Computed values

Task: estimate the hybrid DFT (HSE06) result for Ca2InGaTe5 (Cmc21).
Answer: calculated smallest direct band-gap energy E<sub>g</sub>,dir 1.13 eV, calculated band gap in the presence of spin-orbit coupling 0.86 eV and calculated minimum direct band gap with spin-orbit coupling 1.08 eV

Task: estimate the r2SCAN + SOC result for GaRuCrV (F-43m).
Answer: local orbital moment on V for spin quantisation along the a axis -0.010 Bohr magnetons, local orbital moment on Cr for spin quantisation along the a axis 0.005 Bohr magnetons and local orbital moment on Ru for spin quantisation along the a axis 0.016 Bohr magnetons